First-principles data

Crystal  Symmetry  Method  Energy of formation [eV per atom]
Pt2Hf2Sr  I4/mmm, tetragonal  DFT-r2SCAN  -0.91
Pd5HfSc2  Pbam, orthorhombic  DFT-r2SCAN  -0.84
AgSr3  Pnma, orthorhombic  DFT-r2SCAN  -0.15
InAu2Ba  R-3m, rhombohedral  DFT-r2SCAN  -0.64